Simulation summary

Within RPBE on rescaled PBEsol geometries, a kink on the close-packed B-type step (triangular microfacet) on the (111) surface of cubic aluminum [Fm-3m, no. 225] (unreconstructed, from the vicinal (17 19 9) surface with kinks 12.8 Å apart and terraces 8.2 Å wide) (remark: the same calculation in r2SCAN+rVV10 missed its lab check; not converged with the slab's thickness or the k-mesh) is found to have a kink formation energy of 43 meV, a mean distance between thermal kinks (estimated at 25 °C for independent kinks) of 1.0 nm, a mean distance between thermal kinks (estimated at 200 °C for independent kinks) of 0.69 nm and a mean distance between thermal kinks (estimated at 400 °C for independent kinks) of 0.58 nm.
A kink in the [1-11]-oriented step on the (110) surface of cubic tantalum [Im-3m, no. 229] (unreconstructed, from the vicinal (11 7 -2) surface with kinks 7.6 Å apart and terraces 9.0 Å wide) was studied in PBEsol (remark: not checked against measurements; not converged with the slab's thickness or the k-mesh; depends on the convention for the step's length, here its perpendicular projection), where its kink formation energy (of one of its two sorts of kink) equals 111 meV.